Calculations on the sulfur-zirconium pair (S_O–Zr_Hf) in monoclinic hafnium oxide (space group P21/c, No. 14) (charge -1, spin 1/2, on the O site with 3 Hf at a mean 2.08 Å, about C1 symmetry, nucleus: Hf with 7 O at 2.05 to 2.26 Å, 5.6 Å from the atom with the most spin) with r²SCAN on HSE06 geometries (remark: hardly checked against measurements for such a metal; the isotropic part lacks core polarization) yield an isotropic hyperfine coupling constant of ¹⁷⁷Hf of 7.20 MHz and a ¹⁷⁷Hf dipolar HFC A_dip (A∥ = A_iso + 2A_dip) of -0.18 MHz.